First-principles data

According to r²SCAN, I at the S position in ordered Na0.5Li0.5HS (C2, monoclinic) (1 in 8) (remark: doubtful: the result may have an error that comes from the set-up or the analysis) has a largest atomic spin magnetic moment of 0.094 Bohr magnetons.
At the HISS level, Al1 Ca2 Mn1 O5 (Cm, monoclinic) shows a largest atomic spin magnetic moment of 3.496 Bohr magnetons.